According to r²SCAN+U, Ba₂CeYO₅ (space group #36) has a ΔE_hull of 96 meV/atom and a volumetric mass density of 6.05 g/cm^3. According to r²SCAN, CaMg₂Au₂ (space group #139) has an interband ε_2 averaged over 800–2500 nm of 36. At the r²SCAN level, LaBi2O4At (space group P4/mmm) shows a Bader volume averaged over La sites of 17.7 Å3, a Bader volume averaged over Bi sites of 21.2 Å3, a Bader volume averaged over O sites of 14.2 Å3 and a Bader volume averaged over At sites of 44.1 Å3. According to r²SCAN+U+rVV10, FePtCl₆ (space group #15) has a m_h* (∥ b) of 18 m_e. At the r²SCAN level, Mg₂MnAl₃ (space group #63) shows an electric field gradient V_zz at Mg of 0.20 ×10²¹ V/m², an asymmetry parameter of the electric field gradient at Mg of 0.48, an absolute value of eQV_zz/h at the magnesium nucleus of 0.950 MHz, a maximum magnesium nuclear quadrupole resonance (NQR) frequency of 0.274 MHz, an electric field gradient V_zz at Mn of -2.92 ×10²¹ V/m² and an asymmetry parameter of the electric field gradient at Mn of 0.14. According to HSE06, K2LaReO6 (space group Fm-3m) has a computed E_g (direct) of 2.93 eV, a computed band gap with SOC of 2.88 eV and a computed spin-orbit-corrected direct band-gap energy of 2.91 eV. According to r²SCAN, CsRbNpO₄ (space group #107) has a mean atomic volume of 19.7 Å³ per atom. According to r²SCAN, L12 Ni₃Pd has a ħω_p (intraband, unscreened) of 7.15 eV, a plasmonic figure of merit −ε′/ε″ at 633 nm of 0.80, a fraction of incident sunlight absorbed by an opaque specimen of 25 %, a T_vis of a 10 nm film of 20 % and an interband ε_2 averaged over 800–2500 nm of 34.